Computed values

zinc-blende ZnS, interstitial hydrogen atom neighboring a chlorine-for-sulfur substitution, charge 0, C2v symmetry, atom: the defect's H, with 2 Zn as neighbours by DFT (r2SCAN) => bond angle θ(Zn-H-Zn) 155 °